DFT results

At the PBE level, substitutional arsenic on the germanium site (next to 1 Ge and 3 Sn) in ordered Sn₀.₂₅Ge₀.₇₅ (R3m, rhombohedral) (1 in 21) shows a cell parameter a of 4.249 Å, a lattice constant c of 20.91 Å, an average distance from the dopant site to its 4 nearest neighbors of 2.652 Å and a per-atom volume change ΔV/V_0 of 0.862 %.

At the PBE level, Hf₂ZrS₆ (C2/m, monoclinic) (remark: doubtful) shows an electron effective mass of 0.59 m_e.

At the SevenNet-0+D3(BJ) (machine-learned potential) level, substitutional titanium on the niobium site in ordered KTa₀.₅Nb₀.₅O₃ (R3m, rhombohedral) (1 in 4) shows a substitution energy E_sub of 0.22 eV.

At the r2SCAN level, CoFe(112̄0) surface (P6̄m2, hexagonal) (8.6 Å film) (remark: doubtful) shows a γ_surf of 3.75 J m-2.

At the LDA level, the neutral aluminum vacancy (site 4 of 7) in Al₇P₆As (Cm, monoclinic) (42-atom cell) (remark: doubtful) shows a net magnetic moment of the simulation cell (spin only) of 0.258 μB and a largest local magnetic moment (spin contribution) of 0.120 μB.

At the PBEsol level, the (010) surface of FeNiB (Ima2) (5.0 Å film) shows an average distance from each atom to its closest neighbor of 2.001 Å, a distance between the top and bottom atomic planes of the slab of 4.064 Å and a minimum atomic pair distance r_min of 1.938 Å.

According to PBE, CsCl-type YCu(110) surface (9.7 Å film) has an average DOS within approximately ±0.2 eV of the Fermi level of 0.827 states/eV per atom.

According to PET-OMAD-S (machine-learned potential), ordered Ga₀.₅Al₀.₅As₀.₅Sb₀.₅ (P3m1, trigonal) has an E_form of -0.19 eV per atom.